DFT results

compound & space group & theory & result \\
\hline
CH$_{14}$CoN$_{11}$O$_7$ & I4$_1$md & r2SCAN+rVV10 & DOS effective mass m$_d$* of the conduction band 29 m0; 300 K effective density of conduction-band states N$_C$ 3.9e+21 cm⁻³; energy offset of the second conduction band from the first 0.00 eV; effective hole mass 14 m0; hole DOS effective mass 13 m0; effective valence band density of states (300 K) 1.2e+21 cm⁻³ \\
TlUCl6 & C2/m & r2SCAN+rVV10 & DOS effective mass m$_d$* of the conduction band 13 m0; 300 K effective density of conduction-band states N$_C$ 1.2e+21 cm⁻³; splitting between the lowest CB and the next like-spin CB 0.00 eV; hole DOS effective mass 27 m0; effective valence band density of states (300 K) 3.6e+21 cm⁻³; VB1–VB2 splitting in the spin channel of the VBM 0.71 eV \\
Mg$_3$P$_2$ & P4$_2$/nmc & DFT (r2SCAN) & DOS effective mass m$_d$* of the conduction band 0.34 m0; 300 K effective density of conduction-band states N$_C$ 4.9e+18 cm⁻³; energy offset of the second conduction band from the first 0.14 eV; effective hole mass 1.2 m0; hole DOS effective mass 3.9 m0; effective valence band density of states (300 K) 2e+20 cm⁻³ \\
Sr2CeTcO6 & P21/c & DFT (r2SCAN) & DOS effective mass m$_d$* of the conduction band 45 m0; 300 K effective density of conduction-band states N$_C$ 7.6e+21 cm⁻³; splitting between the lowest CB and the next like-spin CB 0.02 eV; effective hole mass 2.1 m0; hole DOS effective mass 3.6 m0; effective valence band density of states (300 K) 1.7e+20 cm⁻³ \\
C$_5$H$_{11}$NO$_2$S & C2/c & r2SCAN+rVV10 & DOS effective mass m$_d$* of the conduction band 1.8 m0; 300 K effective density of conduction-band states N$_C$ 6.2e+19 cm⁻³; energy offset of the second conduction band from the first 0.15 eV; effective hole mass 5.0 m0; hole DOS effective mass 5.7 m0; effective valence band density of states (300 K) 3.4e+20 cm⁻³ \\
maricite-type NaMnPO$_4$ & - & r2SCAN+U & DOS effective mass m$_d$* of the conduction band 0.49 m0; 300 K effective density of conduction-band states N$_C$ 8.7e+18 cm⁻³; splitting between the lowest CB and the next like-spin CB 0.88 eV; effective hole mass 5.2 m0; hole DOS effective mass 4.4 m0; effective valence band density of states (300 K) 2.4e+20 cm⁻³ \\
FePO4 & P-1 & r2SCAN+U & DOS effective mass m$_d$* of the conduction band 18 m0; 300 K effective density of conduction-band states N$_C$ 1.9e+21 cm⁻³; splitting between the lowest CB and the next like-spin CB 0.00 eV; effective hole mass 6.0 m0; hole DOS effective mass 9.3 m0; effective valence band density of states (300 K) 7.1e+20 cm⁻³ \\
Cs2HfCl4F2 & C2/m & r2SCAN+rVV10 & DOS effective mass m$_d$* of the conduction band 6.0 m0; 300 K effective density of conduction-band states N$_C$ 3.7e+20 cm⁻³; energy offset of the second conduction band from the first 0.93 eV; effective hole mass 3.1 m0; hole DOS effective mass 6.8 m0; effective valence band density of states (300 K) 4.4e+20 cm⁻³ \\
ZrVAt$_6$ & P$\bar{3}$1m & r2SCAN+rVV10 & DOS effective mass m$_d$* of the conduction band 1.5 m0; 300 K effective density of conduction-band states N$_C$ 4.8e+19 cm⁻³; splitting between the lowest CB and the next like-spin CB 0.20 eV; effective hole mass 8.8 m0; hole DOS effective mass 13 m0; effective valence band density of states (300 K) 1.1e+21 cm⁻³ \\
TiRb2I4F2 & C2/m, monoclinic & r2SCAN+rVV10 & DOS effective mass m$_d$* of the conduction band 5.1 m0; 300 K effective density of conduction-band states N$_C$ 2.9e+20 cm⁻³; energy offset of the second conduction band from the first 0.77 eV; effective hole mass 1.2 m0; hole DOS effective mass 2.9 m0; effective valence band density of states (300 K) 1.2e+20 cm⁻³ \\
Li$_4$PtGeO$_6$ & C2 & DFT (r2SCAN) & DOS effective mass m$_d$* of the conduction band 6.1 m0; 300 K effective density of conduction-band states N$_C$ 3.8e+20 cm⁻³; energy offset of the second conduction band from the first 0.18 eV; effective hole mass 3.1 m0; hole DOS effective mass 3.2 m0; effective valence band density of states (300 K) 1.4e+20 cm⁻³ \\
KSrVO$_4$ & P2$_1$2$_1$2$_1$ & DFT (r2SCAN) & DOS effective mass m$_d$* of the conduction band 17 m0; 300 K effective density of conduction-band states N$_C$ 1.8e+21 cm⁻³; energy offset of the second conduction band from the first 0.00 eV; effective hole mass 3.1 m0; hole DOS effective mass 4.1 m0; effective valence band density of states (300 K) 2.1e+20 cm⁻³ \\
MgSn(SO$_4$)$_2$ & C2/m & DFT (r2SCAN) & DOS effective mass m$_d$* of the conduction band 2.5 m0; 300 K effective density of conduction-band states N$_C$ 9.8e+19 cm⁻³; energy offset of the second conduction band from the first 0.68 eV; effective hole mass 2.2 m0; hole DOS effective mass 3.8 m0; effective valence band density of states (300 K) 1.9e+20 cm⁻³ \\
Ba2Co3F10 & C2/m & r2SCAN+U & DOS effective mass m$_d$* of the conduction band 26 m0; 300 K effective density of conduction-band states N$_C$ 3.4e+21 cm⁻³; splitting between the lowest CB and the next like-spin CB 0.01 eV; hole DOS effective mass 14 m0; effective valence band density of states (300 K) 1.4e+21 cm⁻³; VB1–VB2 splitting in the spin channel of the VBM 0.07 eV \\
Ca$_3$Ta$_4$O$_{12}$F$_2$ & R$\bar{3}$m & DFT (r2SCAN) & DOS effective mass m$_d$* of the conduction band 1.4 m0; 300 K effective density of conduction-band states N$_C$ 4e+19 cm⁻³; energy offset of the second conduction band from the first 0.00 eV; effective hole mass 2.8 m0; hole DOS effective mass 8.6 m0; effective valence band density of states (300 K) 6.3e+20 cm⁻³ \\
C12H16CoN2O8 & Imm2 & r2SCAN+rVV10 & DOS effective mass m$_d$* of the conduction band 13 m0; 300 K effective density of conduction-band states N$_C$ 1.2e+21 cm⁻³; splitting between the lowest CB and the next like-spin CB 0.00 eV; hole DOS effective mass 25 m0; effective valence band density of states (300 K) 3.1e+21 cm⁻³; VB1–VB2 splitting in the spin channel of the VBM 0.03 eV \\